Simulation summary

At the r2SCAN+rVV10 level, the reaction [C4H9S]* + HfCp(OMe)3 → OMe* + [C4H9S]Hf(C5H5)(OMe)2 (HfCp(OMe)3 = (cyclopentadienyl)trimethoxohafnium) at a full inhibitor layer of butanethiol (bound by BuSH → C4H9S* + ½ H2; 5.7 per nm²), less one molecule per cell, on bare Ru(0001) (1.57 nm² cell) (remark: not checked against measurements; the separated products may be too high) shows a reaction energy (from the separated reactants to the separated products) of 2.19 eV.
According to r2SCAN with HSE06 band edges, As on Ga's site in alpha-Ga2O3 [R-3c] (with the pure elements as reservoirs) (remark: not checked against measurements) has a formation energy with Fermi level in mid gap of 1.96 eV and a most stable charge with Fermi level in mid gap of 2 e.
According to harmonic transition-state theory on optB88-vdW//rev-vdW-DF2, the reaction Ir(CH2CHCH2)(CO)3* → Ir(CH2CHCH)(CO)3* + H* on Al/Ir-terminated IrAl(110) (remark: the same calculation in rev-vdW-DF2 missed its lab check on barriers) has a log10 of the forward rate constant in s⁻¹ (200 °C) of 4.5, a log10 of the forward rate constant in s⁻¹ (300 °C) of 6.1, a log10 of the forward rate constant in s⁻¹ (400 °C) of 7.2, a log10 of the backward rate constant in s⁻¹ (300 °C, per site at unit coverages) of 5.6 and a log10 of the reaction probability per collision from the gas (300 °C) of 0.0.
At the ωB97X-D3(BJ) level, gaseous Rh(PF3)4⁺ (singlet, cation of: tetrakis(trifluorophosphine)rhodium) shows a Hirshfeld charge on the Rh atom of 0.00 e and a Hirshfeld charge on each trifluorophosphine ligand of 0.25 e.